| crystal | space group | system | method | remark | r_min(C–Se), charge state q = +3 [angstrom] | r_min(C–Se), charge state q = +2 [angstrom] | r_min(C–Zn), charge state q = +1 [angstrom] | r_min(C–Se), charge state q = 0 [angstrom] | r_min(C–Se), charge state q = -1 [angstrom] |
|---|---|---|---|---|---|---|---|---|---|
| MgZnSe2 | P-4m2 | interstitial C, an ordered alloy | r2SCAN+rVV10 | this charge state isn't settled | 1.91 | 1.88 | 1.91 | 1.85 | 1.91 |